First-principles data

Calculations on WIr2Ga [P4/mmm] with HSEsol+SOC yield a DOS near EF (about ±0.2 eV) of 0.242 states/eV per atom and a mean carrier speed at the Fermi energy of 8.377 10⁵ m/s.

Calculations on a slab model of the (100) surface of Sc2PdSi2 (about 13 Å thick (on the ordered crystal's own axes), with Zr for the outermost Sc) with rev-vdW-DF2 yield a DOS near EF (about ±0.2 eV) of 0.539 states/eV per atom.

With WC, we obtain for a slab model of the (10-10) surface of TaPd3 (about 14 Å thick ({10-10} on the underlying hexagonal axes), with Au for the outermost Pd) a DOS near EF (about ±0.2 eV) of 0.625 states/eV per atom.

With HSE06, we obtain for a (010)-oriented surface of Mg2YNi [Cmcm, No. 63] (9.9 Å film) a DOS near EF (about ±0.2 eV) of 0.506 states/eV per atom.

With optPBE-vdW, we obtain for the (0001) surface of BaMg3 [P63/mmc] (8.0 Å film) a DOS near EF (about ±0.2 eV) of 0.973 states/eV per atom.

Calculations on the (100) surface of Ta7Mo [I4/mmm] (9.2 Å film) with r2SCAN (remark: doubtful) yield a DOS near EF (about ±0.2 eV) of 1.051 states/eV per atom.

Calculations on the (10-10) surface of Ta2NbP3 [R32] (9.9 Å film) with r²SCAN+SOC (remark: doubtful: the average over energy may be far from the value at the Fermi level itself, and can even change the other way) yield a DOS near EF (about ±0.2 eV) of 0.453 states/eV per atom.

With r²SCAN+SOC, we obtain for a (101)-oriented surface of Nb5Ir4Pd [P4/mmm, No. 123] (8.4 Å film) a DOS near EF (about ±0.2 eV) of 0.796 states/eV per atom.

Calculations on Zr6MoRh [I4/mmm, No. 139] with HSE06 yield a DOS near EF (about ±0.2 eV) of 0.845 states/eV per atom.

Calculations on a (110)-oriented surface of TiIrZn2 [F-43m, No. 216] (12.9 Å film) with r2SCAN (remark: doubtful: the cells may differ in a second way, such as a distortion that only some of them made, so their differences needn't come from the stated change) yield a DOS near EF (about ±0.2 eV) of 0.575 states/eV per atom.

With rev-vdW-DF2, we obtain for a slab model of the (100) surface of MgScHf (about 8 Å thick, with In for the outermost Mg) a DOS near EF (about ±0.2 eV) of 1.215 states/eV per atom.

With PBEsol, we obtain for a slab model of the (0001) surface of Au8AgZn6 (about 11 Å thick (on the ordered crystal's own axes), with Ni for the outermost Au) a DOS near EF (about ±0.2 eV) of 0.493 states/eV per atom.

With PBEsol, we obtain for a (10-10)-oriented surface of Zr3CoNi2Al3 [P-62m, No. 189] (17.6 Å film) a DOS near EF (about ±0.2 eV) of 0.800 states/eV per atom.

Calculations on a (110)-oriented surface of BaY4In5 [P4/mmm, No. 123] (5.3 Å film) with r²SCAN+SOC (remark: doubtful) yield a DOS near EF (about ±0.2 eV) of 0.703 states/eV per atom.

With PBEsol, we obtain for a (001)-oriented surface of La3Ni2Si3 [Cmcm, No. 63] (7.6 Å film) a DOS near EF (about ±0.2 eV) of 1.348 states/eV per atom.

Calculations on a slab model of the (100) surface of SrScP (about 10 Å thick (on the ordered crystal's own axes)) with HSE12s+SOC yield a DOS near EF (about ±0.2 eV) of 0.544 states/eV per atom.

With PBEsol, we obtain for the (001) surface of WRu2 [I41/amd] (17.6 Å film) a DOS near EF (about ±0.2 eV) of 0.841 states/eV per atom.

With HSE06, we obtain for a (001)-oriented surface of ScFe4P2 [P4_2/mnm, No. 136] (8.8 Å film) a DOS near EF (about ±0.2 eV) of 0.260 states/eV per atom, a DOS spin polarization near EF of -45.21 % and a highest spin moment of any atom of 2.979 μ_B.

Calculations on a (101)-oriented surface of W5RuPt4 [P4/mmm, No. 123] (10.8 Å film) with vdW-DF3-opt1 yield a DOS near EF (about ±0.2 eV) of 0.946 states/eV per atom.

With r²SCAN+SOC, we obtain for a (100)-oriented surface of MgPtPd4 [Cmmm, No. 65] (7.8 Å film) a DOS near EF (about ±0.2 eV) of 1.058 states/eV per atom.

Calculations on Sr2CuO2ClI [I4mm, No. 107] with HISS yield a DOS near EF (about ±0.2 eV) of 0.091 states/eV per atom.

Calculations on a (100)-oriented surface of NiAg2Zn5 [I4/mmm, No. 139] (8.0 Å film) with GAM (remark: doubtful) yield a DOS near EF (about ±0.2 eV) of 0.293 states/eV per atom.

With PBEsol, we obtain for a (10-10) film of Pd6InBi2 (about 13 Å thick (on the ordered crystal's own axes), with Zn for the outermost Pd) a DOS near EF (about ±0.2 eV) of 0.380 states/eV per atom.

With r²SCAN+SOC, we obtain for a (101)-oriented surface of TaNbC2 [I4_1/amd, No. 141] (11.9 Å film) a DOS near EF (about ±0.2 eV) of 0.300 states/eV per atom.